{"formula": "bare Ru(0001) vs. a-SiO2 (4.1 OH/nm²)", "case": "initial uptake of RuO4 after the inhibitor CF3COOH (100 Pa; a layer with a one-molecule gap in each cell wherever it stays), at 10 Pa precursor", "xc": "transition-state theory on r2SCAN+rVV10 (no better than guessing on published processes)", "remark": "this method missed its lab check on sticking probabilities; first steps on ideal surfaces, not a film's selectivity; one patch of a glass that a learned potential made; the limits are for a further step that takes 1 s or no time; the slab has a lower form; this approach missed its lab check on selectivity", "lower bound on the uptake rate on Ru(0001) relative to that on SiO2 at 150 °C, as log10": 2.0, "upper limit of the log10 uptake-rate ratio Ru(0001)/SiO2 at 150 °C": 14.1}